Calculated properties

With DFT (PBEsol), we obtain for Ni substituting for Co (next to 9 Co and 3 Ir) in IrCo2Ag (R-3m) (25% Ni) a density of states within about 0.4 eV of the Fermi level of 1.062 states/eV per atom, a spin polarisation near the Fermi level of -42.65 %, a net spin moment of the cell of 5.454 μB and a largest spin moment on one atom of 1.736 μB. With SevenNet-l3i5 (machine-learned potential), we obtain for Ir2CoAl4 (R-3m) a bulk modulus of 176 GPa. Calculations on the (100) surface of In4GeS3 (Pmmn) (11.1 Å film) with r²SCAN+SOC yield a density of states within about 0.2 eV of the Fermi level of 0.271 states/eV per atom. Calculations on the (11-20) surface of Ba5Sr2 (R-3m) (3.4 Å film) with r2SCAN meta-GGA yield a work function of 2.27 eV. With revM06, we obtain for ordered CuIn0.5Al0.5S2 (Fmm2, orthorhombic) a median energy of the optical transitions of 8.904 eV. With r2SCAN meta-GGA, we obtain for a Si(Fe) center (site 1 of 2) in h-Fe3O4 (Cmcm, orthorhombic) (1 of 18 replaced) (remark: not the ground state; doubtful: the average over energy may be far from the value at the Fermi level itself, and can even change the other way) a density of states within about 0.4 eV of the Fermi level of 0.301 states/eV per atom. Calculations on La3Pt2Cu4 (C2/m, monoclinic) with WC yield a theoretical band gap of 0.00 eV. Calculations on Co3IrIn8 (P422, tetragonal) with DFT (PBEsol) yield a density of states within about 0.4 eV of the Fermi level of 0.704 states/eV per atom and an energy of mixing from IrIn2 and CoIn2 in the I4/mcm structure of 3.702 meV/atom. With PET-OMat-S (machine-learned potential), we obtain for CoPt4Ni (P4/mmm, tetragonal) a volume of 14.1 Å³ per atom. Calculations on Cl substituting for S (3-fold site) in LiMn3S4F2 (P-3m1) (1 in 12) with mBEEF yield a density of states within about 0.4 eV of the Fermi level of 0.327 states/eV per atom, a spin polarisation near the Fermi level of 94.45 %, a net spin moment of the cell of 37 μB and a largest spin moment on one atom of 4.370 μB. With r2SCAN meta-GGA, we obtain for the (010) facet of Ir2S3 (Pbcn, orthorhombic) (6.0-Å-thick slab) a surface energy of 1.38 J/m². Calculations on the (11-20) facet of Pt7Ni2 (P-31m, trigonal) (9.4-Å-thick slab) with DFT (PBEsol) yield a work function of 5.50 eV. Calculations on TaSi (Pnma, orthorhombic) with HSE06 hybrid DFT yield a density of states within about 0.4 eV of the Fermi level of 0.399 states/eV per atom. Calculations on a Se(W) center in scheelite SrWO4 (1 of 4 replaced) with DFT-LDA yield a theoretical widest gap near the Fermi level of 4.053 eV and a theoretical gap between filled and empty levels of 4.053 eV. Calculations on an Ag(Ge) center in Zr3GeO8 (I-42m, tetragonal) (1 of 4 replaced) with HSE06 hybrid DFT yield a theoretical widest gap near the Fermi level of 2.509 eV, a theoretical gap between filled and empty levels of 2.233 eV, a net spin moment of the cell of 1 μB and a largest spin moment on one atom of 0.597 μB. Calculations on the (111) surface of In3Sn (Pm-3m) (5.4 Å film) with HSE06 hybrid DFT (remark: doubtful: it includes the strain energy of another functional's geometry) yield a surface energy of 0.35 J/m².